DFT results

hexagonal La2O3, substitutional Al impurity at the La site next to a substitutional N impurity at the O site, charge +2, spin 1/2, on the O site with 4 La at a mean 2.39 Å, about C1 symmetry, nucleus: La with 7 O at 2.32 to 2.78 Å, 3.54 Å from the atom with the most spin by HSE06 hybrid DFT (remark: the isotropic part lacks core polarization) → ¹³⁹La isotropic hyperfine coupling constant 9.72 MHz, ¹³⁹La dipolar hyperfine term A_dip (A∥ = A_iso + 2A_dip) 3.63 MHz